{"formula": "Si(111) slab with every first-layer Si singly terminated by H", "case": "surface Si atom (bonded to 4 Si, and to Ru of the adsorbate; 0.8 Å below the adsorbate-free surface's top heavy atom) beside reacted RuO4 (split into Ru (on Si), 2 × OH (with H from the slab, on Si) and 2 × O (on Si)), areal coverage of 0.87 per square nanometer", "xc": "r2SCAN+rVV10", "remark": "other products may be lower", "min. Si-Si bond distance [Å]": 2.27, "maximum bond distance r_max(Si–Si) [Å]": 2.33, "substrate–adsorbate bond distance d(Si–Ru) [Å]": 2.49}